Simulation summary

| Formula | Space group | System | Functional | Remark | E − E(C2/c ordering) [meV per atom] |
|---|---|---|---|---|---|
| LuInCl₆ | No. 12 | - | HSE06+D3 | - | 2.047 |
| Sc3SiSe2 | C2/m | Immm order | MACE-MPA-0 (machine-learned potential) | - | -1.102 |
| Pb3S2Te | C2/m | Immm order | r²SCAN | - | 4.645 |
| NaSbTe₂ | No. 38 | ordered P1 structure with 50% unlike-atom pairs | Hartree-Fock | doubtful: it includes the strain energy of another functional's geometry | 152.1 |
| Pb₃SSe₂ | No. 12 | Immm-type ordering | PET-OMAD-S (machine-learned potential) | - | 0.011 |
| CsRbO2 | C2 | C2 order with 62% unlike pairs | HSE | - | 0.939 |